First-principles data

HSE06-D3(BJ)//r2SCAN+rVV10 gives the reaction La(acnac)2* + Hacnac(g) → La(acnac)3* + H* (on O) (acnac = 4-iminopent-2-en-2-olate) at a top La atom (originally bonded to 6 O) on bare (0001) surface of hexagonal La₂O₃ (simulation cell with a 1.20 nm² cross-section parallel to the surface) (remark: not checked against measurements; a state may be metastable; crowded by its periodic images) an energy of reaction for ligand uptake of -1.53 eV.

HSE06-D3(BJ)//r2SCAN+rVV10 gives the reaction Cu* + Cl* + iPrOH(g) → Cu(OiPr)* + HCl(g) at a top Cu atom (originally bonded to 4 Cl) on (001) facet of CuCl₂ (simulation cell with a 1.67 nm² cross-section parallel to the surface) (remark: not checked against measurements; a lower magnetic state may exist) an energy of reaction for ligand uptake of 0.68 eV.

ωB97M-V//r2SCAN+rVV10 predicts that the reaction Al* + CH3OH(g) → Al(OCH3)* + H* (on O) at a top Al atom (originally bonded to 3 O) on adsorbate-free amorphous Al₂O₃ (simulation cell with a 1.11 nm² cross-section parallel to the surface) (remark: not checked against measurements; one patch of a glass that a learned potential made) has an energy of reaction for ligand uptake of -2.52 eV.

r2SCAN+rVV10 predicts that the reaction NiI* + F* + HI(g) → NiI2* + HF(g) at a top Ni atom (originally bonded to 5 F) on NiF2(110) (1.20 nm² cell) (remark: not checked against measurements) has an energy of reaction for ligand uptake of 0.87 eV.

r2SCAN+rVV10 gives the reaction Mg(dmae)* + Cl* + Hdmae(g) → Mg(dmae)2* + HCl(g) (dmae = 2-dimethylaminoethoxide) at a top Mg atom (originally bonded to 5 Cl) on (101̄4) facet of MgCl₂ (simulation cell with a 1.56 nm² cross-section parallel to the surface) (remark: not checked against measurements) an energy of reaction for ligand uptake of -0.40 eV.

rev-vdW-DF2//r2SCAN+rVV10 gives the reaction Hf(SCH3)3* + Cl* + CH3SH(g) → Hf(SCH3)4* + HCl(g) at a top Hf atom (originally bonded to 4 O and 3 Cl) on Cl-covered monoclinic HfO₂(1̄11), 9.2 Cl atoms/nm² (simulation cell with a 1.31 nm² cross-section parallel to the surface) (remark: not checked against measurements; includes the strain of a crowded layer; may include a rearrangement of the surface) an energy of reaction for ligand uptake of 0.61 eV.

HSE06-D3(BJ)//r2SCAN+rVV10 gives the reaction CaCl2(NH3)* + NH3(g) → CaCl2(NH3)2* at a top Ca atom (originally bonded to 5 O) on bare (100) facet of CaO (simulation cell with a 1.37 nm² cross-section parallel to the surface) (remark: not checked against measurements; a state may be metastable) an energy of reaction for ligand uptake of -0.45 eV.

RPBE//r2SCAN+rVV10 gives the reaction Hf* + F* + NH3(g) → Hf(NH2)* + HF(g) at a top Hf atom (originally bonded to 6 F) on (100) facet of HfF₄ (simulation cell with a 1.52 nm² cross-section parallel to the surface) (remark: not checked against measurements) an energy of reaction for ligand uptake of 0.85 eV.

rev-vdW-DF2//r2SCAN+rVV10 predicts that the reaction Hf* + F* + Sn(acac)2(g) → Hf(acac)* + SnF(acac)(g) at a top Hf atom (originally bonded to 6 F; already out on the surface, 6.3 Å from its lattice site) on F-terminated m-HfO₂(1̄11) (18.3 F nm⁻²) (restructured surface, 1.31 nm² supercell) (remark: not checked against measurements; the surface has many rebuilt forms, and lower ones may exist; the surface is metastable, as it has a lower form) has an energy of reaction for ligand uptake of -1.01 eV.

rev-vdW-DF2//r2SCAN+rVV10 predicts that the reaction Ba(OCH3)* + F* + Si(CH3)3(OCH3)(g) → Ba(OCH3)2* + SiF(CH3)3(g) at a top Ba atom (originally bonded to 7 F) on (111) facet of BaF₂ (simulation cell with a 1.48 nm² cross-section parallel to the surface) (remark: not checked against measurements) has an energy of reaction for ligand uptake of 0.35 eV.

r2SCAN+rVV10 predicts that the reaction Al(CH3)2* + F* + CH4(g) → Al(CH3)3* + HF(g) at a top Al atom (originally bonded to 6 F) on α-AlF3(01-12) at its sixfold site (1.92 nm² cell) (remark: not checked against measurements) has an energy of reaction for ligand uptake of 2.79 eV.

HSE06-D3(BJ)//r2SCAN+rVV10 predicts that the reaction Zn(HCOO)* + F* + HCOOH(g) → Zn(HCOO)2* + HF(g) at the added Zn atom (originally bonded to 5 F) on (110) surface of ZnF₂ with one extra ZnF₂ unit (simulation cell with a 1.65 nm² cross-section parallel to the surface) (remark: not checked against measurements) has an energy of reaction for ligand uptake of -0.48 eV.

rev-vdW-DF2//r2SCAN+rVV10 gives the reaction In* + F* + iPrOH(g) → In(OiPr)* + HF(g) at a top In atom (originally bonded to 6 F) on InF3(01-12) (1.17 nm² cell) (remark: not checked against measurements) an energy of reaction for ligand uptake of -0.11 eV.